Computed values

Crystal; Space group; Case; Functional; Remark; Result
YLF (LiYF₄); -; (001) facet, 8.0 Å film; HISS; -; ionization potential 11.22 eV
tetragonal Pd₄Te; P-42₁c; (101) facet, 7.9 Å film; MACE-MPA-0 (machine-learned potential); -; E_surf 0.93 J m⁻²
hexagonal MoN₂; P-6m2; As_N, 1 in 36; r2SCAN+SOC; -; ΔE_sub 3.73 eV
triclinic Pt₈Al₂Si; P-1; Cu_Pt (10-fold site), 1 in 24; hybrid DFT (HSE06); -; density of states within about 0.4 eV of the Fermi energy 0.288 states/eV per atom
orthorhombic Tm₂Ni₂Al; Immm; -; DFT-PBEsol; -; heat of formation -0.47 eV/atom
rhombohedral Ti₈PbSi₃N₄; R-3m; -; MACE-MPA-0 (machine-learned potential); -; B0 169 GPa
tetragonal Tl₅AgO₂S; P4/mmm; -; MACE-MPA-0 (machine-learned potential); -; highest Gamma-point phonon wavenumber of the calculated cell 479.6 cm⁻¹
Ta2Nb2C5; Cm; -; PET-OMat-S (machine-learned potential); -; "transverse elastic wave velocity in the polycrystal 4.113 km s⁻¹; θD^el 589.6 K"
6H-SiC; P6₃mc; Mg_Si (site 3 of 3), 1 in 24; DFT-PBEsol; doubtful: the moment doesn't fit the electron count, so bands are partly filled on this k-mesh; "total spin magnetic moment of the cell 0.625 Bohr magnetons; highest spin magnetic moment among all atomic sites 0.092 Bohr magnetons"
Cd3Hg2STe4; P1; (010) surface, 6.7 Å film; hybrid DFT (HSE06); -; ionization potential 5.68 eV
tetragonal URu₂Si₂; I4/mmm; (100) facet, 6.2 Å film; DFT (LDA); not the ground state; total magnetic moment per atom 0.42 Bohr magnetons per atom
tetragonal Pr₂S₂Te; I4/mmm; -; DFT (r2SCAN); -; total magnetic moment per atom 0.80 Bohr magnetons per atom
X1-Lu₂SiO₅; -; W_Lu (site 2 of 2), 1 in 8; r2SCAN+D3(BJ); -; ΔE_sub 8.07 eV
orthorhombic Ti₅NbAl₆; Immm; (001) facet, 17.8 Å film; DFT (r2SCAN); -; density of states within about 0.2 eV of the Fermi energy 0.735 states/eV per atom
monoclinic RhTeCl; C2/m; -; r2SCAN+D3(BJ); doubtful; electron band mass 0.48 mₑ
orthorhombic KAs; P2₁2₁2₁; neutral V_K (9-fold site), 32-atom cell; AM05; -; "calculated largest spacing between adjacent energy levels near the Fermi level 0.759 eV; calculated gap between the highest occupied and lowest unoccupied levels 0.000 eV"
Sb₂SeTe₂; -; neutral Te_Sb (next to 2 Se and 4 Te) in a sheet, 20-atom cell; rVV10; doubtful; "total spin magnetic moment of the cell 0.142 Bohr magnetons; highest spin magnetic moment among all atomic sites 0.026 Bohr magnetons"
hexagonal Sc₄C₂SbP; P-6m2; neutral Sb_P, 32-atom cell; mTASK; -; density of states within about 0.4 eV of the Fermi energy 0.185 states/eV per atom
tetragonal Sr₂Pd₃CuZn₄; P-4m2; -; PET-MAD-S 1.6 (machine-learned potential); -; "Hill-averaged shear modulus GH 16.44 GPa; VRH Young's modulus 45.80 GPa; elastic modulus C11 102.6 GPa; elastic modulus C12 40.63 GPa; elastic modulus C13 65.31 GPa; elastic modulus C33 96.90 GPa"
La3CoBi; I4/mcm; (100) surface, 7.4 Å film; DFT-PBEsol; -; workfunction 2.37 eV
tetragonal BaSr₃Bi₂S; I4mm; -; AM05; -; calculated E_gap 0.50 eV
tetragonal Rb₂MnBr₄; I4/mmm; S_Br (next to 1 Mn), 1 in 16; DFT (r2SCAN); -; "a-axis length 5.316 Å; c-axis lattice parameter 16.84 Å; mean shortest interatomic distance from the doping site 2.189 Å; volumetric strain based on volume per atom -1.440 %"
PbAl2TiO6; C2/c; (001) surface, 5.5 Å film; HSEsol+SOC; -; calculated E_gap 4.36 eV
monoclinic Ca₆NiRhCu₂; Pm; -; DFT (r2SCAN); -; "ρ 3.512 g/cm3; mean NN distance 2.841 Å; a-axis length 7.806 Å; unit cell dimension b 4.213 Å; c-axis lattice parameter 8.208 Å; β (conventional cell) 112.1 °"